{"formula": "orthorhombic perovskite TlCaCl₃", "sg": "Pnma", "xc": "r²SCAN+rVV10", "elastic shear modulus [GPa]": 11, "elastic modulus [GPa]": 30}
{"formula": "Fe₈NiPd₃ intermetallic", "sg": "P4/mmm", "case": "(112) surface plane", "xc": "r2SCAN meta-GGA", "surface formation energy [J/m²]": 2.1}
{"formula": "hafnium chromium cobalt boride (Hf₂CrCo₂₀B₆)", "sg": "Fm-3m", "xc": "r2SCAN meta-GGA", "formation energy per atom [eV/atom]": -0.2}
{"formula": "Sc3Rh4Sb3", "sg": "Imm2", "xc": "r2SCAN meta-GGA", "net magnetic moment μ [μB/atom]": 0.0}